compound, symmetry, method, bulk modulus [GPa]
InCu4Sn, F-43m, HSE06, 96
K4Na2Li2Te3Se, Fmm2, PET-OMat-S (machine-learned potential), 18
Ge3C, P-3m1, PET-OMAD-S (machine-learned potential), 95
Cr7Al2, P-3m1, r2SCAN, 226
CoRh2Ir, I-4m2, SevenNet-l3i5 (machine-learned potential), 248
B3N2As, C222, PBEsol, 246
Zr4C3P, Pm-3m, PET-OMAD-S (machine-learned potential), 207
Sb3O4Br, P4/mmm, PBEsol, 76
ordered Sr0.5Ca1.5Pt3Zn, R3m, PBEsol, 123
Mg4AuAg2, R-3m, SevenNet-0 (machine-learned potential), 54
RaNaSF, P4/nmm, PBEsol, 41
ordered Sc0.5Al0.5YN2, R-3m, PBEsol, 193
Ti2NP, P6_3/mmc, HSE06, 220
V3HfCN3, I4mm, MACE-MPA-0 (machine-learned potential), 253
PdGaO2, P63/mmc, SevenNet-l3i5 (machine-learned potential), 157
Li3Rh6Si2Ge, Immm, PET-MAD-S 1.6 (machine-learned potential), 178